Simulation summary

## fluorine incorporated in place of oxygen in an amorphous In-Zn-O network (In-to-Zn ratio of 1 to 3), charge +1, as a fluoride ion, with F bonded to Zn at 2.04 Å, Zn at 2.08 Å, In at 2.39 Å
r2SCAN results
remark: a learned potential made the glass
maximum harmonic wavenumber ν̃_max of the defect atoms, host held fixed: 341 cm-1
AIM charge q(F) of that atom: -0.80 e

## Cl at an interstitial site in low-density amorphous InGaZnO4, ρ = 5.53 g cm⁻³, charge -1, as a chloride ion, with Cl bonded to Ga at 2.45 Å, In at 2.65 Å, In at 2.98 Å
r2SCAN results
remark: a learned potential made the glass
maximum harmonic wavenumber ν̃_max of the defect atoms, host held fixed: 227 cm-1
AIM charge q(Cl) of that atom: -0.68 e

## interstitial F in amorphous In-Ga-Zn-O with an In:Ga:Zn atomic ratio of 4:2:3, -1 charge state, F as fluoride coordinated to one Zn (2.03 Å) and two In (2.16, 2.30 Å)
r2SCAN results
remark: a learned potential made the glass
maximum harmonic wavenumber ν̃_max of the defect atoms, host held fixed: 439 cm-1
AIM charge q(F) of that atom: -0.80 e

## chlorine incorporated in place of oxygen in an amorphous Ga-Zn-O network (Ga-to-Zn ratio of 1 to 5), charge +1, as a chloride ion, with Cl bonded to Zn at 2.16 Å, Zn at 2.70 Å, Zn at 2.71 Å, Zn at 2.77 Å
r2SCAN results
remark: a learned potential made the glass
maximum harmonic wavenumber ν̃_max of the defect atoms, host held fixed: 299 cm-1
AIM charge q(Cl) of that atom: -0.60 e

## fluorine incorporated in place of oxygen in the amorphous In2O3 network, q = +1, μ_3-fluoride, In–F = 2.19, 2.27, 2.46 Å
r2SCAN results
remark: a learned potential made the glass
maximum harmonic wavenumber ν̃_max of the defect atoms, host held fixed: 327 cm-1
AIM charge q(F) of that atom: -0.81 e

## F_O in amorphous In-Ga-Zn-O (In:Ga:Zn = 2:1:3), charge -1, as a fluoride ion, with two electrons trapped near it, with F bonded to In at 2.12 Å, In at 2.15 Å
r2SCAN results
remark: a learned potential made the glass; the ion has left its site, so it's more like an interstitial near a neutral vacancy; in a larger cell the conduction band may take its electrons
maximum harmonic wavenumber ν̃_max of the defect atoms, host held fixed: 443 cm-1
AIM charge q(F) of that atom: -0.79 e

## interstitial O in amorphous In-Ga-Zn-O with an In:Ga:Zn atomic ratio of 5:1:6, charge -2, as an oxide ion, with O bonded to Zn at 2.06 Å, In at 2.09 Å, In at 2.09 Å, In at 2.17 Å
r2SCAN results
remark: a learned potential made the glass
maximum harmonic wavenumber ν̃_max of the defect atoms, host held fixed: 587 cm-1
AIM charge q(O) of that atom: -1.29 e

## fluorine incorporated in place of oxygen in an amorphous In-Ga-O network (In-to-Ga ratio of 2 to 1), charge: +1, species: fluoride, F neighbors: Ga 1.94 Å, Ga 1.95 Å
r2SCAN results
remark: a learned potential made the glass
maximum harmonic wavenumber ν̃_max of the defect atoms, host held fixed: 452 cm-1
AIM charge q(F) of that atom: -0.79 e

## interstitial O in amorphous In-Ga-Zn-O with an In:Ga:Zn atomic ratio of 2:3:1, charge -2, as an oxide ion, with O bonded to In at 2.08 Å, In at 2.12 Å, In at 2.20 Å
r2SCAN results
remark: a learned potential made the glass
maximum harmonic wavenumber ν̃_max of the defect atoms, host held fixed: 586 cm-1
AIM charge q(O) of that atom: -1.26 e

## fluorine incorporated in place of oxygen in an amorphous In-Ga-O network (In-to-Ga ratio of 1 to 5), charge -1, as a fluoride ion, with two electrons trapped near it, with F bonded to Ga at 1.82 Å
r2SCAN results
remark: a learned potential made the glass
maximum harmonic wavenumber ν̃_max of the defect atoms, host held fixed: 495 cm-1
AIM charge q(F) of that atom: -0.80 e

## interstitial O in amorphous In-Ga-Zn oxide (In:Ga:Zn = 1:4:1), charge -2, as an oxide ion, with O bonded to Ga at 1.88 Å, Zn at 2.02 Å, Zn at 2.11 Å, Ga at 2.20 Å
r2SCAN results
remark: a learned potential made the glass
maximum harmonic wavenumber ν̃_max of the defect atoms, host held fixed: 552 cm-1
AIM charge q(O) of that atom: -1.30 e

## Cl_O in amorphous In-Ga-Zn-O (In:Ga:Zn = 1:1:2), charge +1, as a chloride ion, with Cl bonded to Zn at 2.35 Å, Zn at 2.54 Å, In at 2.96 Å
r2SCAN results
remark: a learned potential made the glass
maximum harmonic wavenumber ν̃_max of the defect atoms, host held fixed: 222 cm-1
AIM charge q(Cl) of that atom: -0.67 e

## interstitial O in amorphous In-Ga-Zn-O with an In:Ga:Zn atomic ratio of 1:2:1, charge -2, as an oxide ion, with O bonded to Ga at 1.88 Å, Ga at 1.90 Å, Ga at 1.91 Å
r2SCAN results
remark: a learned potential made the glass
maximum harmonic wavenumber ν̃_max of the defect atoms, host held fixed: 673 cm-1
AIM charge q(O) of that atom: -1.32 e

## Cl_O in amorphous In-Ga-Zn-O (In:Ga:Zn = 10:1:1), charge +1, as a chloride ion, with Cl bonded to Zn at 2.39 Å, In at 2.49 Å, In at 2.66 Å
r2SCAN results
remark: a learned potential made the glass
maximum harmonic wavenumber ν̃_max of the defect atoms, host held fixed: 301 cm-1
AIM charge q(Cl) of that atom: -0.66 e

## F_O in amorphous In-Ga-Zn-O (In:Ga:Zn = 1:3:2), charge -1, as a fluoride ion, with two electrons trapped near it, with F bonded to Ga at 1.90 Å, Zn at 2.25 Å, In at 2.39 Å
r2SCAN results
remark: a learned potential made the glass; the ion has left its site, so it's more like an interstitial near a neutral vacancy
maximum harmonic wavenumber ν̃_max of the defect atoms, host held fixed: 422 cm-1
AIM charge q(F) of that atom: -0.80 e

## interstitial O in amorphous In-Ga-Zn-O with an In:Ga:Zn atomic ratio of 4:1:1, charge -2, as an oxide ion, with O bonded to In at 2.03 Å, In at 2.03 Å, In at 2.26 Å
r2SCAN results
remark: a learned potential made the glass
maximum harmonic wavenumber ν̃_max of the defect atoms, host held fixed: 681 cm-1
AIM charge q(O) of that atom: -1.26 e

## Cl_O in amorphous In-Ga-Zn-O (In:Ga:Zn = 1:3:6), charge +1, as a chloride ion, with Cl bonded to Ga at 2.26 Å, Ga at 2.32 Å, Zn at 2.48 Å
r2SCAN results
remark: a learned potential made the glass
maximum harmonic wavenumber ν̃_max of the defect atoms, host held fixed: 326 cm-1
AIM charge q(Cl) of that atom: -0.63 e

## oxygen interstitial (O_i) in amorphous In-Zn oxide with In:Zn = 1:5, charge -2, as an oxide ion, with O bonded to Zn at 1.96 Å, In at 2.13 Å, In at 2.15 Å, Zn at 2.25 Å
r2SCAN results
remark: a learned potential made the glass
maximum harmonic wavenumber ν̃_max of the defect atoms, host held fixed: 517 cm-1
AIM charge q(O) of that atom: -1.28 e

## interstitial F in amorphous In-Ga-Zn-O with an In:Ga:Zn atomic ratio of 3:1:2, q = -1, μ_3-fluoride, In–F = 2.26, 2.27, 2.48 Å
r2SCAN results
remark: a learned potential made the glass
maximum harmonic wavenumber ν̃_max of the defect atoms, host held fixed: 314 cm-1
AIM charge q(F) of that atom: -0.81 e

## N_O in amorphous In-Ga-Zn-O (In:Ga:Zn = 1:1:4), q = -1, nitride configuration, d(N–Ga) = 1.88 Å, d(N–Zn) = 1.92, 1.95, 2.02 Å
r2SCAN results
remark: a learned potential made the glass
maximum harmonic wavenumber ν̃_max of the defect atoms, host held fixed: 672 cm-1
AIM charge q(N) of that atom: -1.55 e

## nitrogen incorporated in place of oxygen in an amorphous In-Ga-O network (In-to-Ga ratio of 1 to 2), charge -1, as a nitride ion, with N bonded to Ga at 1.86 Å, Ga at 1.90 Å, Ga at 1.90 Å
r2SCAN results
remark: a learned potential made the glass
maximum harmonic wavenumber ν̃_max of the defect atoms, host held fixed: 775 cm-1
AIM charge q(N) of that atom: -1.63 e